amorphous In-Ga-O with In:Ga = 1:1, O atom (bonded to 3 Ga; 3.40 Å from the defect) at interstitial H (charge +1; as a hydroxyl; nearest metals Ga at 2.4 Å, Ga at 2.7 Å, In at 2.8 Å, In at 2.8 Å and In at 2.8 Å) | HSE06 on r2SCAN geometries (remark: such values missed their lab check; a learned potential made the glass) | electric quadrupole coupling constant C_Q of the O-17 nucleus: 6.23 MHz
amorphous In-Zn-O with In:Zn = 2:1, O atom (bonded to 2 In and 2 Zn; 3.66 Å from the defect) at interstitial H (charge -1; as H on metal; nearest metals Zn at 1.7 Å, In at 2.1 Å, In at 2.2 Å, In at 3.0 Å and In at 3.0 Å) | r²SCAN (remark: such values missed their lab check; a learned potential made the glass; usually not the lowest form at this charge) | electric quadrupole coupling constant C_Q of the O-17 nucleus: -2.50 MHz | η (EFG): 0.45
amorphous In-Ga-O with In:Ga = 1:2, O atom (bonded to 3 Ga; 2.69 Å from the defect) at an O vacancy (charge +2; the missing O was bonded to 2 In and 1 Ga; nearest metals In at 2.1 Å, Ga at 2.2 Å, In at 2.5 Å, In at 2.9 Å and In at 3.1 Å) | LAK on r2SCAN geometries (remark: such values missed their lab check; a learned potential made the glass; includes a lasting rearrangement of the glass) | electric quadrupole coupling constant C_Q of the O-17 nucleus: 5.02 MHz
amorphous Ga-Zn-O with Ga:Zn = 2:1, O atom (bonded to 2 Ga and 1 Zn; 3.19 Å from the defect) at an O vacancy (charge +2; the missing O was bonded to 3 Ga; nearest metals Ga at 1.9 Å, Ga at 1.9 Å, Ga at 2.1 Å, Ga at 3.2 Å and Zn at 3.5 Å) | LAK on r2SCAN geometries (remark: such values missed their lab check; a learned potential made the glass; includes a lasting rearrangement of the glass) | electric quadrupole coupling constant C_Q of the O-17 nucleus: 4.09 MHz
In-Ga-Zn oxide (amorphous, 2:3:1 metal atomic ratio), O atom (neighbours In at 2.07 Å (which has 5 O), In at 2.13 Å (6 O), In at 2.15 Å (6 O), In at 2.54 Å (4 O); 3.6 Å from the defect) at an O vacancy holding one H (charge -1; as H on metal; the missing O was bonded to 1 In and 2 Ga; nearest metals Ga at 1.7 Å, In at 1.8 Å, Ga at 2.1 Å, Ga at 3.0 Å and Ga at 3.5 Å) | r²SCAN (remark: such values missed their lab check; a learned potential made the glass; the structure isn't a minimum in HSE06; metals trap two of the electrons, and in HSE06 such forms are almost never as stable as charge +1; includes a lasting rearrangement of the glass) | electric quadrupole coupling constant C_Q of the O-17 nucleus: 2.23 MHz | η (EFG): 0.24
amorphous Ga-Zn-O with Ga:Zn = 1:5, O atom (bonded to 4 Zn; 3.52 Å from the defect) at interstitial H (charge -1; as H on metal; nearest metals Zn at 1.6 Å, Zn at 1.8 Å, Zn at 3.0 Å, Zn at 3.0 Å and Zn at 3.2 Å) | r²SCAN (remark: such values missed their lab check; a learned potential made the glass; usually not the lowest form at this charge) | electric quadrupole coupling constant C_Q of the O-17 nucleus: 3.03 MHz | η (EFG): 0.36
In-Ga-Zn oxide (amorphous, 1:4:1 metal atomic ratio), O atom (bonded to 3 Ga and 1 Zn; 2.72 Å from the defect) at interstitial H (charge -1; as a hydroxyl; nearest metals Ga at 2.4 Å, Ga at 2.5 Å, In at 2.5 Å, Ga at 3.3 Å and Ga at 3.5 Å) | r²SCAN (remark: such values missed their lab check; a learned potential made the glass; the structure isn't a minimum in HSE06; metals trap two of the electrons, and in HSE06 such forms are almost never as stable as charge +1; includes a lasting rearrangement of the glass) | electric quadrupole coupling constant C_Q of the O-17 nucleus: -1.71 MHz | η (EFG): 0.05
In-Ga-Zn oxide (amorphous, 3:1:1 metal atomic ratio), O atom (bonded to 3 In; 2.81 Å from the defect) at an O vacancy (charge 0; the missing O was bonded to 2 In and 1 Ga; nearest metals In at 1.6 Å, Ga at 1.7 Å, In at 2.2 Å, In at 3.1 Å and Zn at 3.5 Å) | r²SCAN (remark: such values missed their lab check; a learned potential made the glass) | electric quadrupole coupling constant C_Q of the O-17 nucleus: 5.83 MHz | η (EFG): 0.10
In-Ga-Zn oxide (amorphous, 1:3:2 metal atomic ratio), O atom (bonded to 2 Ga and 1 Zn; 2.87 Å from the defect) at an O vacancy with one H 2.6 Å away (charge -1; as H on metal; the missing O was bonded to 1 Ga and 3 Zn; the metals nearest to the vacant site are Ga at 1.5 Å, Zn at 1.7 Å, Zn at 1.8 Å, Zn at 3.0 Å and Ga at 3.3 Å) | r²SCAN (remark: such values missed their lab check; a learned potential made the glass; metals trap two of the electrons, and in HSE06 such forms are almost never as stable as charge +1) | electric quadrupole coupling constant C_Q of the O-17 nucleus: -4.03 MHz | η (EFG): 0.88
In-Ga-Zn oxide (amorphous, 5:1:3 metal atomic ratio), O atom (bonded to 2 In and 1 Ga; 3.73 Å from the defect) at interstitial H (charge -1; as H on metal; nearest metals Zn at 1.7 Å, In at 1.9 Å, In at 2.7 Å, In at 3.3 Å and Ga at 3.3 Å) | LAK on r2SCAN geometries (remark: such values missed their lab check; a learned potential made the glass; usually not the lowest form at this charge) | electric quadrupole coupling constant C_Q of the O-17 nucleus: 5.08 MHz
amorphous InGaZnO₄ (a-InGaZnO₄), O atom (bonded to 1 In, 1 Ga and 1 Zn; 2.80 Å from the defect) at an O vacancy with one H 4.0 Å away (charge -1; as H on metal; the missing O was bonded to 1 In, 1 Ga and 1 Zn; the metals nearest to the vacant site are Ga at 1.4 Å, In at 1.7 Å, Zn at 2.2 Å, Zn at 3.3 Å and In at 3.5 Å) | LAK on r2SCAN geometries (remark: such values missed their lab check; a learned potential made the glass; metals trap two of the electrons, and in HSE06 such forms are almost never as stable as charge +1) | electric quadrupole coupling constant C_Q of the O-17 nucleus: 4.46 MHz
amorphous Ga-Zn-O with Ga:Zn = 1:2, O atom (neighbours Ga at 1.85 Å (which has 4 O), Ga at 1.92 Å (4 O), Zn at 1.96 Å (4 O); 2.76 Å from the defect) at an O vacancy (charge 0; the missing O was bonded to 2 Ga and 1 Zn; nearest metals Zn at 1.5 Å, Ga at 1.9 Å, Ga at 2.4 Å, Zn at 3.2 Å and Zn at 3.4 Å) | LAK on r2SCAN geometries (remark: such values missed their lab check; a learned potential made the glass; the sign means little, as η is near 1) | electric quadrupole coupling constant C_Q of the O-17 nucleus: -5.21 MHz | η (EFG): 0.98
amorphous In-Ga-Zn oxide (In:Ga:Zn = 1:3:6), O atom (bonded to 4 Zn; 3.22 Å from the defect) at interstitial H (charge -1; as a hydroxyl; nearest metals Zn at 2.4 Å, Ga at 2.4 Å, Zn at 2.5 Å, Zn at 2.6 Å and Ga at 2.6 Å) | HSE06 on r2SCAN geometries (remark: such values missed their lab check; a learned potential made the glass; metals trap two of the electrons, and in HSE06 such forms are almost never as stable as charge +1; includes a lasting rearrangement of the glass; the sign means little, as η is near 1) | electric quadrupole coupling constant C_Q of the O-17 nucleus: -2.39 MHz
amorphous Ga₂O₃ (a-Ga₂O₃), O atom (bonded to 3 Ga; 3.23 Å from the defect) at interstitial H (charge -1; as H on metal; nearest metals Ga at 1.6 Å, Ga at 1.8 Å, Ga at 3.3 Å, Ga at 3.3 Å and Ga at 3.4 Å) | r²SCAN (remark: such values missed their lab check; a learned potential made the glass; usually not the lowest form at this charge) | electric quadrupole coupling constant C_Q of the O-17 nucleus: 3.34 MHz | η (EFG): 0.24
amorphous In-Zn oxide (In:Zn = 1:1), O atom (of a hydroxyl; neighbours Zn at 2.04 Å (which has 4 O), Zn at 2.12 Å (4 O), In at 2.36 Å (5 O); H at 0.974 Å; 0.97 Å from the defect) at interstitial H (charge -1; as a hydroxyl; nearest metals Zn at 2.3 Å, Zn at 2.5 Å, In at 2.8 Å, Zn at 3.3 Å and In at 3.3 Å) | r²SCAN (remark: such values missed their lab check; a learned potential made the glass; it may ionize in a larger cell; metals trap two of the electrons, and in HSE06 such forms are almost never as stable as charge +1) | electric quadrupole coupling constant C_Q of the O-17 nucleus: -5.64 MHz | η (EFG): 0.84
In-Ga-Zn oxide (amorphous, 1:2:1 metal atomic ratio), O atom (bonded to 1 In, 1 Ga and 2 Zn; 3.27 Å from the defect) at interstitial H (charge +1; as a hydroxyl; nearest metals Ga at 2.5 Å, Ga at 2.5 Å, Zn at 2.9 Å, In at 3.0 Å and In at 4.0 Å) | LAK on r2SCAN geometries (remark: such values missed their lab check; a learned potential made the glass; includes a lasting rearrangement of the glass) | electric quadrupole coupling constant C_Q of the O-17 nucleus: 1.30 MHz
amorphous In-Ga-O with In:Ga = 1:5, O atom (bonded to 3 Ga; 2.92 Å from the defect) at interstitial H (charge +1; as a hydroxyl; nearest metals Ga at 2.5 Å, Ga at 2.6 Å, In at 2.8 Å, Ga at 2.8 Å and Ga at 2.8 Å) | HSE06 on r2SCAN geometries (remark: such values missed their lab check; a learned potential made the glass; includes a lasting rearrangement of the glass) | electric quadrupole coupling constant C_Q of the O-17 nucleus: 5.75 MHz
In-Ga-Zn oxide (amorphous, 2:1:2 metal atomic ratio), O atom (bonded to 1 In, 1 Ga and 1 Zn; 3.31 Å from the defect) at interstitial H (charge +1; as a hydroxyl; nearest metals Ga at 2.5 Å, Ga at 2.5 Å, Zn at 2.6 Å, In at 2.7 Å and In at 2.7 Å) | LAK on r2SCAN geometries (remark: such values missed their lab check; a learned potential made the glass; includes a lasting rearrangement of the glass) | electric quadrupole coupling constant C_Q of the O-17 nucleus: 4.62 MHz
amorphous In-Zn-O with In:Zn = 1:2, O atom (bonded to 2 In and 2 Zn; 3.36 Å from the defect) at an O vacancy holding two H (charge +2; as one H on metal and a hydroxyl; the missing O was bonded to 2 In and 1 Zn; nearest metals Zn at 1.9 Å, In at 2.0 Å, In at 2.0 Å, In at 3.2 Å and Zn at 3.9 Å) | LAK on r2SCAN geometries (remark: such values missed their lab check; a learned potential made the glass) | electric quadrupole coupling constant C_Q of the O-17 nucleus: 1.71 MHz
amorphous In-Zn-O with In:Zn = 1:3, O atom (bonded to 2 In and 2 Zn; 2.53 Å from the defect) at an O vacancy with one H 3.4 Å away (charge -1; as H on metal; the missing O was bonded to 3 In and 1 Zn; the metals nearest to the vacant site are In at 1.7 Å, Zn at 2.0 Å, Zn at 2.2 Å, Zn at 2.7 Å and Zn at 3.0 Å) | LAK on r2SCAN geometries (remark: such values missed their lab check; a learned potential made the glass; it may ionize in a larger cell; metals trap two of the electrons, and in HSE06 such forms are almost never as stable as charge +1) | electric quadrupole coupling constant C_Q of the O-17 nucleus: -2.69 MHz
amorphous Ga-Zn oxide (Ga:Zn = 5:1), O atom (bonded to 3 Ga; 3.86 Å from the defect) (the higher in coupling of 2 such) at an O vacancy (charge 0; the missing O was bonded to 3 Ga; nearest metals Ga at 1.5 Å, Ga at 1.7 Å, Ga at 2.9 Å, Ga at 3.0 Å and Zn at 3.5 Å) | HSE06 on r2SCAN geometries (remark: such values missed their lab check; a learned potential made the glass) | electric quadrupole coupling constant C_Q of the O-17 nucleus: 5.51 MHz
In-Ga-Zn oxide (amorphous, 3:1:2 metal atomic ratio), O atom (bonded to 3 In; to 4 In without the defect; 3.61 Å from the defect) at an O vacancy with one H 2.0 Å away (charge -1; as H on metal; the missing O was bonded to 3 In; the metals nearest to the vacant site are In at 1.7 Å, In at 1.7 Å, In at 2.2 Å, Ga at 3.6 Å and Ga at 3.6 Å) | LAK on r2SCAN geometries (remark: such values missed their lab check; a learned potential made the glass; metals trap two of the electrons, and in HSE06 such forms are almost never as stable as charge +1) | electric quadrupole coupling constant C_Q of the O-17 nucleus: 3.02 MHz
amorphous In-Ga-O with In:Ga = 2:1, O atom (bonded to 3 Ga; 2.95 Å from the defect) at an O vacancy holding two H (charge 0; as two H on metals; the missing O was bonded to 2 In and 2 Ga; nearest metals Ga at 2.0 Å, Ga at 2.0 Å, In at 2.6 Å, In at 2.6 Å and Ga at 3.5 Å) | r²SCAN (remark: such values missed their lab check; a learned potential made the glass) | electric quadrupole coupling constant C_Q of the O-17 nucleus: 7.16 MHz | η (EFG): 0.45
In-Ga-Zn oxide (amorphous, 5:1:6 metal atomic ratio), O atom (bonded to 3 In and 1 Zn; 3.11 Å from the defect) at interstitial H (charge -1; as H on metal; nearest metals Zn at 1.7 Å, In at 1.9 Å, Zn at 2.2 Å, Zn at 3.3 Å and In at 3.5 Å) | LAK on r2SCAN geometries (remark: such values missed their lab check; a learned potential made the glass; usually not the lowest form at this charge; the sign means little, as η is near 1) | electric quadrupole coupling constant C_Q of the O-17 nucleus: -1.51 MHz